First-principles data

LHO pyrochlore, (110) face by the study of adsorption in HSE06+D4 (starting from r2SCAN's structures) => ΔE_ads(OH) at the HSE06-D4 level -1.09 eV
Zn4O(AsO4)2 (P21/c, #14), (11-1) face by the study of adsorption in HSE06+D4 (starting from r2SCAN's structures) => ΔE_ads(OH) at the HSE06-D4 level 2.19 eV
huntite-type lanthanum ferroborate, (01-12) face by the study of adsorption in HSE06+D4 (starting from r2SCAN's structures) => ΔE_ads(OH) at the HSE06-D4 level 1.41 eV
AlGeO3 (P-31m, #162), (10-10) face, slab: large by the study of adsorption in HSE06+D4 (starting from r2SCAN's structures) => ΔE_ads(OH) at the HSE06-D4 level 1.45 eV
CaPt2Al3 (C2/m, #12), (11-3) face by the study of adsorption in HSE06+D4 (starting from r2SCAN's structures) => ΔE_ads(OH) at the HSE06-D4 level -1.95 eV, chlorine adsorption energy E_ads at the HSE06-D4 level -2.11 eV, HSE06-D4 adsorption energy of Cl relative to that of OH -0.16 eV
Ti3AlB4 (Pmmm), (001) surface by the study of adsorption in HSE06+D4 (starting from r2SCAN's structures) => ΔE_ads(OH) at the HSE06-D4 level -2.05 eV, chlorine adsorption energy E_ads at the HSE06-D4 level -2.83 eV, HSE06-D4 adsorption energy of Cl relative to that of OH -0.78 eV
schiavinatoite (NbBO4), (101) face by the study of adsorption in HSE06+D4 (starting from r2SCAN's structures) => ΔE_ads(OH) at the HSE06-D4 level 2.22 eV
wolframite indium orthotantalate (P2/c, #13), (010) face by the study of adsorption in HSE06+D4 (starting from r2SCAN's structures) => ΔE_ads(OH) at the HSE06-D4 level 2.10 eV
La2Ti2O7 (lanthanum dititanate) (Cmc21, #36), (110) face by the study of adsorption in HSE06+D4 (starting from r2SCAN's structures) => ΔE_ads(OH) at the HSE06-D4 level 1.763 eV